First-principles data

hybrid DFT (HSE06) predicts that a boron interstitial defect (Bᵢ) in alpha-quartz O₂Si (space group P3₂21, #154) (charge +2, spin 1/2, about C1 symmetry, nucleus: O with 2 Si at 1.59 to 1.63 Å, 2.67 Å from the atom with the most spin) (remark: this charge is never the stable one) has a ¹⁷O principal hyperfine coupling constant (smallest in magnitude) of -20.0 MHz, a ¹⁷O A-tensor eigenvalue of intermediate magnitude of -20.2 MHz, a largest-magnitude principal value of the ¹⁷O hyperfine tensor of -44.2 MHz and a core-polarization contribution to the ¹⁷O isotropic hyperfine coupling constant of 5.92 MHz.

DFT (r2SCAN) gives an H atom (neighbours Ga at 1.58 Å (which has 3 O), In at 2.21 Å (4 O); nearest O at 2.72 and 2.76 Å) at an O vacancy holding one H (charge -1; as H on metal; the missing O was bonded to 2 In and 1 Ga; nearest metals Ga at 1.6 Å, In at 2.3 Å, Ga at 3.3 Å, In at 3.6 Å and In at 3.7 Å) in InGaZnO₄ in a low-density amorphous state at 4.75 g/cm³ (remark: such values missed their lab check, which had only other elements; a learned potential made the glass; metals trap two of the electrons, and in HSE06 such forms are almost never as stable as charge +1) a ²H quadrupole coupling C_Q (eQV_zz/h) of 0.084 MHz and an electric field gradient asymmetry parameter of 0.07.

ωB97M-V/C-PCM//B3LYP-D4 with no outer waters predicts that [Co(H₂O)₆]³⁺ + HO₂⁻ ⇌ [Co(HO₂)(H₂O)₅]²⁺ + H₂O in water (ligand, in any protonation state: peroxide) (remark: the same calculation in ωB97M-V/SMD missed its lab check; a ligand is largely a radical, so the oxidation state is only formal) has a log10 of the complex formation constant at 25 °C of 56.5.

rev-vdW-DF2//r2SCAN+rVV10 gives the reaction SiHCl3(g) → SiHCl2* + Cl* (dissociative adsorption) at two neighbouring atoms of a step's edge (bare C and bare C) on otherwise H-terminated 4H-SiC(0001) with bilayer steps (2.62 nm² cell) (remark: not checked against measurements) an energy change on going from the separated reactants to the product of -1.63 eV.

LAK on r2SCAN geometries gives a Zn atom (bonded to 4 O; 3.98 Å from the defect) at an O vacancy holding two H (charge +2; as one H on metal and a hydroxyl; the missing O was bonded to 1 In and 3 Zn; nearest metals Zn at 2.0 Å, Zn at 2.3 Å, Zn at 2.4 Å, In at 2.4 Å and Zn at 3.2 Å) in amorphous In-Zn mixed oxide with a molar In-to-Zn ratio of 1:3 (remark: such values missed their lab check; a learned potential made the glass) a C_Q(⁶⁷Zn) of -21.6 MHz.

RPA@PBEsol//r2SCAN+rVV10 predicts that H₂S on clean β-Si₃N₄(10-10) (coverage 0.76 per nm², intact) (remark: not checked against measurements) has an E_slab+ads − E_slab − E_ads,free of -1.00 eV.

HSE06 on r2SCAN geometries gives an H atom (neighbours Zn at 1.72 Å (which has 3 O), Zn at 1.76 Å (3 O); nearest O at 2.48 and 2.79 Å) at an O vacancy holding two H (charge +1; as two H on metals; the missing O was bonded to 4 Zn; nearest metals Zn at 1.8 Å, Zn at 2.1 Å, Zn at 2.5 Å, Zn at 2.8 Å and Ga at 3.4 Å) in amorphous multicomponent oxide with In, Ga and Zn cations in a mole ratio of 1:3:6 (remark: a learned potential made the glass; the structure isn't a minimum in HSE06; this form is never the stable one in HSE06) an A_iso(¹H) of 385 MHz, a smallest-magnitude principal value of the ¹H hyperfine tensor of 383 MHz, a middle eigenvalue of the ¹H hyperfine matrix (ordered by magnitude) of 384 MHz and a ¹H A-tensor principal value (largest by absolute value) of 386 MHz.

rev-vdW-DF2//r2SCAN+rVV10 gives clean alpha-phase MoO₃(010) substrate after HCl adsorption (coverage 0.77 per nm², intact) (remark: not checked against measurements) an E_slab+ads − E_slab − E_ads,free of -0.14 eV.

rev-vdW-DF2//r2SCAN+rVV10 predicts that the reaction imidazole → C3H3N2* + H* (by C-H scission) on pristine W(110) (1.13 nm² cell) (remark: not checked against measurements) has a reaction energy from the separated reactants to the adsorbed products, with the surface annealed of -2.79 eV.

LC-ωPBE-D3(BJ)/SMD//B3LYP-D4 gives the aqueous cleavage of the Si-N bond of Si(NHSiH3)3-NH2 (a cluster model of silicon nitride) by water (3 further explicit waters, in pure water, associative path) (remark: this method missed its lab check) a ΔG of the reactant complex vs. separated reactants (25 °C) of 19.1 kJ/mol, a Gibbs free energy of the first transition state (Si-O bond formation) relative to the separated reactants at 25 °C of 85.3 kJ/mol, a Gibbs free energy of the intermediate (adduct) relative to the separated reactants at 25 °C of 5.1 kJ/mol and a ΔG of the product complex vs. separated reactants (25 °C) of -35.0 kJ/mol.

DD-r2SCAN gives a complex of substitutional tin and substitutional platinum (Sn_Si–Pt_Si) in c-Si (net spin 0 μB at charge +2 and 1 μB at charge +1) a mass-weighted displacement ΔQ between charge states +2 and +1 of 2.37 amu^½ Å and a maximum atomic displacement between charge states +2 and +1 of 0.12 Å.

B3LYP-D4/C-PCM gives the third transition state in the aqueous cleavage of the Si-O bond of Si(OH)2F-OSiH3 (a cluster model of SiO2) by water (helped by F⁻) (3 further explicit waters, etchant at 1 mol/L, associative path; at this point: Si-O breaks and H transfer) a Si–O distance to the leaving group of 1.911 Å and an imaginary frequency magnitude of 74 cm^-1.